TASK predicts that the (0 1 0) surface plane of SrTeO4 (P2/c) (18.1 Å film) has an ionization potential of 5.59 eV. LAK predicts that the (1 1 0) surface plane of MgSO4 (I4_1/amd) (11.6 Å film) has an ionization potential of 8.45 eV. HSE12 gives a sheet of InGeTe (R-3m) (2 layers) an ionization potential of 5.30 eV. rVV10 gives a sheet of Pt2SSe2Te (P2_1) (1 layer) (remark: doubtful) an ionization potential of 5.70 eV. GGA-PBEsol gives the (0 1 0) surface plane of InGa3AlP5 (Cm) (3.9 Å film) an ionization potential of 5.66 eV. HISS gives the (1 0 0) surface plane of Cd3Hg2S4Se (I-4m2) (4.2 Å film) an ionization potential of 6.29 eV. HISS+SOC gives the (100) surface of Rb2NiSb2 (Cmcm) (7.3 Å film) an ionization potential of 3.14 eV. HISS+SOC predicts that the (0 1 0) surface plane of CdSbO2Cl (P2_1/m) (10.0 Å film) has an ionization potential of 6.78 eV. r2SCAN+D3(BJ) gives a sheet of W3Mo2S7Se3 (Cm) (2 layers) (remark: doubtful) an ionization potential of 4.88 eV. vdW-DF-cx predicts that the (0 1 0) surface plane of La3NPBi (P2_1/m) (6.5 Å film) has an ionization potential of 1.96 eV. GGA-PBEsol gives a (100) film of CuAsSe2 (about 8 Å thick (on the ordered crystal's own axes), with Bi for the outermost As) an ionization potential of 4.34 eV. HSEsol predicts that the (0 1 0) surface plane of BaMg2S3 (Immm) (10.3 Å film) has an ionization potential of 5.59 eV. HSE06+D3 gives a sheet of CaOCl (C2/m) (3 layers) an ionization potential of 8.43 eV. r2SCAN meta-GGA predicts that O substituting for S in a sheet of BiSF (25% O) (remark: doubtful) has an ionization potential of 7.22 eV. LDA+U gives the neutral point defect v_F (site 2 of 6) in a sheet of MnAs2F12 (45-atom cell) (remark: doubtful) an ionization potential of 8.24 eV. r2SCAN meta-GGA predicts that the (0 0 1) surface plane of Cr4SnS8 (F-43m) (10.0 Å film) has an ionization potential of 5.55 eV. BLYP predicts that the neutral point defect v_Se (next to 3 Al) in a sheet of InAlSe3 (45-atom cell) (remark: doubtful) has an ionization potential of 5.95 eV. r2SCAN+SOC gives the (0 1 0) surface plane of ZrPdGe (P2_1/m) (3.9 Å film) an ionization potential of 4.56 eV. r2SCAN+SOC gives the (0 0 1) surface plane of LiYF4 (I4_1/a) (8.0 Å film) an ionization potential of 9.19 eV. MS-B86bl gives the neutral point defect Se_Sn in a sheet of PdSnSe4 (36-atom cell) an ionization potential of 5.67 eV. HSE06 hybrid DFT predicts that a neutral V-on-Br antisite (next to 3 V) in a sheet of V2CdBr6 (27-atom cell) (remark: not the ground state; doubtful) has an ionization potential of 5.39 eV. mBEEF gives the (1 0 0) surface plane of Cs2PbCl2At2 (I4/mmm) (14.1 Å film) an ionization potential of 5.35 eV. GGA-PBEsol gives the (11-20) surface of Cd2Zn3S2Te3 (R3m) (8.4 Å film) an ionization potential of 5.43 eV. HSE06 hybrid DFT gives the (1 1 0) surface plane of InAlP2 (I-42d) (6.0 Å film) an ionization potential of 5.95 eV. r2SCAN meta-GGA predicts that the (11-20) surface of HgIn4P4S (R3m) (4.2 Å film) has an ionization potential of 5.71 eV. r2SCAN meta-GGA gives the (1 0 0) surface plane of BeZn2Te3 (Imm2) (10.4 Å film) an ionization potential of 5.46 eV. GGA-PBEsol gives the (1 0 0) surface plane of HfWO4 (P4/nmm) (3.5 Å film) (remark: doubtful: the cells may differ in a second way, such as a distortion that only some of them made, so their differences needn't come from the stated change) an ionization potential of 3.77 eV. HISS gives the (0 0 1) surface plane of KMnO4 (Pnma) (3.7 Å film) an ionization potential of 9.18 eV. r2SCAN meta-GGA gives the (1 0 0) surface plane of Sr2MgSb2 (Cmc2_1) (9.5 Å film) an ionization potential of 3.77 eV. DFT-LDA gives the (1 0 0) surface plane of Pb3SeTe2 (Pmmn) (4.5 Å film) an ionization potential of 4.70 eV. GGA-PBEsol predicts that the (10-10) surface plane of KCrS2 (P-3m1) (9.3 Å film) has an ionization potential of 3.80 eV. r2SCAN+rVV10 predicts that the (0 0 1) surface plane of beta-ZnMoO4 (7.3 Å film) has an ionization potential of 7.91 eV.